Calculated properties

crystal & case & functional & remark & result \\
\hline
gas-phase dissociative ionization e⁻ + Cu(NMe2)2 → Cu(NMe2)⁺ + NMe2 + 2 e⁻ & - & B2GP-PLYP-D3(BJ)//ωB97X-D3(BJ) & not checked against measurements; a structure keeps a stray imaginary mode & thermochemical threshold E_th(0 K) 8.65 eV \\
ZnO in the flat-layer P6_3/mmc-type hexagonal structure (planarity imposed), 50% of cation sites occupied by Mg & Zn24Mg24O48 SQS supercell, one configuration, coherent with wurtzite (0001) at +3% biaxial strain & r2SCAN+rVV10 & - & mean Zn charge state from Bader partitioning, positive for electron loss 1.29 e; mean Mg charge state from Bader partitioning, positive for electron loss 1.74 e; mean O charge state from Bader partitioning, positive for electron loss -1.52 e \\
Si & Zr interstitial, charge +2, spin 1, about C3v symmetry, nucleus: Si with 4 Si at 2.35 to 2.36 Å, 4.54 Å from the atom with the most spin, mean of 6 alike & r2SCAN on HSE06 geometries & - & local spin population from Voronoi analysis 0.008 electrons \\
As in place of one Si atom 5.4 Å below the Si-terminated C49-TiSi2(021) surface & axes a < c < b & BEEF-vdW on rescaled rev-vdW-DF2 geometries & the same calculation in rev-vdW-DF2 missed its lab check on pure metals; the real surface would probably be partly covered by its own adatoms & substitution energy of As for Si (As referenced to gas-phase AsH3 minus 3/2 H2, Si to solid Si) -0.33 eV \\